First-principles data

WMo4Si3 [I4/mcm] was studied in r²SCAN, where its perceptual lightness L* equals 77, its colour parameter a* equals 2, its b* value equals -4 and its C* (CIELAB color) equals 5. Within r²SCAN, ScRhIn [P-62m] is found to have a perceptual lightness L* of 75, a colour parameter a* of 2, a b* value of -4 and a C* (CIELAB color) of 4. MgTiAl2 [P4/mmm] was studied in r²SCAN, where its perceptual lightness L* equals 77, its colour parameter a* equals 0.00, its b* value equals 1 and its C* (CIELAB color) equals 1. CaZn2In [Pmma] was studied in r²SCAN, where its perceptual lightness L* equals 85, its colour parameter a* equals -1, its b* value equals 2 and its C* (CIELAB color) equals 2. Within r²SCAN, MgRh2Sn2 [P4/mbm] is found to have a perceptual lightness L* of 75, a colour parameter a* of 0.00, a b* value of 7 and a C* (CIELAB color) of 7. Within r²SCAN, Ti6ZnTe2 [P-62m] is found to have a perceptual lightness L* of 77, a colour parameter a* of 4, a b* value of -1 and a C* (CIELAB color) of 4. Within r²SCAN, Y2In3Al3 [Pmmm] is found to have a perceptual lightness L* of 87, a colour parameter a* of -3, a b* value of 1 and a C* (CIELAB color) of 3. Within r²SCAN, NbSn [P2_13] is found to have a perceptual lightness L* of 74, a colour parameter a* of 3, a b* value of -1 and a C* (CIELAB color) of 3. Within r²SCAN, Y3Cu2In [P4/mmm] is found to have a perceptual lightness L* of 73, a colour parameter a* of 2, a b* value of -2 and a C* (CIELAB color) of 2. Within r²SCAN, La2AuAl6Si4 [R-3m] is found to have a perceptual lightness L* of 74, a colour parameter a* of 0.00, a b* value of -1 and a C* (CIELAB color) of 1. Mg3Au4Ga4 [Immm] was studied in r²SCAN, where its perceptual lightness L* equals 85, its colour parameter a* equals 2, its b* value equals 2 and its C* (CIELAB color) equals 3. Within r²SCAN, YCu2Sn2 [P4/nmm] is found to have a perceptual lightness L* of 80, a colour parameter a* of -3, a b* value of 1 and a C* (CIELAB color) of 3. Ag3Ga [P-6m2] was studied in r²SCAN, where its perceptual lightness L* equals 93, its colour parameter a* equals 1, its b* value equals 10 and its C* (CIELAB color) equals 10. AgZn7Ga4 [P-3m1] was studied in r²SCAN, where its perceptual lightness L* equals 94, its colour parameter a* equals 1, its b* value equals 1 and its C* (CIELAB color) equals 1. Within r²SCAN, CaMgPtGa [C2/m] is found to have a perceptual lightness L* of 80, a colour parameter a* of 4, a b* value of 1 and a C* (CIELAB color) of 4. Hf3In4 [P4/mbm] was studied in r²SCAN, where its perceptual lightness L* equals 81, its colour parameter a* equals -4, its b* value equals 1 and its C* (CIELAB color) equals 4.